Y3AlO6 (Cmc21), Zr_Y, site 4a at 0 0.1 0 by DD-RSH-CAM (remark: further charges may be stable) => transition level ε(0/+) measured from the VBM 6.33 eV, transition level ε(0/+) measured down from the CBM 1.18 eV, transition level ε(2-/0) measured from the VBM 6.92 eV, transition level ε(2-/0) measured down from the CBM 0.59 eV, transition level ε(3-/2-) measured from the VBM 7.11 eV, transition level ε(3-/2-) measured down from the CBM 0.41 eV
ordered In0.5Ga0.5N (I-42d), O_N by r2SCAN with HSE06 band edges => transition level ε(0/+) measured from the VBM 1.49 eV, transition level ε(0/+) measured down from the CBM 0.01 eV
monoclinic hafnia, N_O-H_i by HSE06 (remark: the host may rearrange around N_O–H_i(+6); N_O–H_i(+6) may not be converged; the host may rearrange around N_O–H_i(+5); N_O–H_i(+5) may not be converged) => transition level ε(5+/6+) measured from the VBM 0.33 eV, transition level ε(5+/6+) measured down from the CBM 5.36 eV
CuMg2GaSe4 (I-42m), Li on Mg's site by r2SCAN with HSE06 band edges (remark: further charges may be stable) => transition level ε(-/0) measured from the VBM 0.49 eV, transition level ε(-/0) measured down from the CBM 1.72 eV
coesite (silicon dioxide), S_O, site 8f at 0.21 0.46 0.98 by r2SCAN with HSE06 band edges => transition level ε(+/2+) measured from the VBM 0.48 eV, transition level ε(+/2+) measured down from the CBM 7.23 eV, transition level ε(0/+) measured from the VBM 1.71 eV, transition level ε(0/+) measured down from the CBM 5.99 eV
wurtzite zinc(II) oxide, Ag_Zn-Al_Zn by r²SCAN => transition level ε(0/+) measured from the VBM 0.11 eV
barium ditelluride (BaTe2) (I4/mcm), N_Te by HSE06 => transition level ε(-/0) measured from the VBM 0.31 eV, transition level ε(-/0) measured down from the CBM 0.81 eV
SrZn2(AsO4)2 (P21/c), N on O's site, site 4e at 0.28 0.63 0.0 by r2SCAN with HSE06 band edges => transition level ε(0/+) measured from the VBM 1.23 eV, transition level ε(0/+) measured down from the CBM 3.85 eV, transition level ε(-/0) measured from the VBM 2.92 eV, transition level ε(-/0) measured down from the CBM 2.16 eV
diindium triselenide (In2Se3) (Imm2), Zr_In by HSE06 => transition level ε(0/+) measured from the VBM 1.12 eV, transition level ε(0/+) measured down from the CBM 0.01 eV
AgAlP2S6 (Fdd2), F_S, site 16b at 0.03 0.27 0.66 by HSE06 => transition level ε(-/+) measured from the VBM 1.42 eV, transition level ε(-/+) measured down from the CBM 1.74 eV
CaGe(BO3)2 (R-3), Al_Ge by r2SCAN with HSE06 band edges (remark: further charges may be stable) => transition level ε(-/0) measured from the VBM 1.71 eV, transition level ε(-/0) measured down from the CBM 4.99 eV
BaMgBiF (P4/nmm), C on Bi's site by r2SCAN+rVV10 with HSE06 band edges => transition level ε(-/0) measured from the VBM 0.69 eV, transition level ε(-/0) measured down from the CBM 0.81 eV